Ge(100) 2×1 with each dimer OH-capped on one atom and H-capped on the other, the OH-capped atoms all on the same side of the row, and 3.1 Cl per nm² substituted for OH (1.28 nm² supercell) was studied in r²SCAN+rVV10 (remark: from a provisional projection), where its initial mean ICOHP of intact Ge–Ge backbonds, surface Ge later bonded to 1 added Cl equals -5.08 eV and its ⟨ICOHP⟩ of intact Ge–Ge backbonds, after modification, surface Ge with 1 added Cl equals -5.04 eV.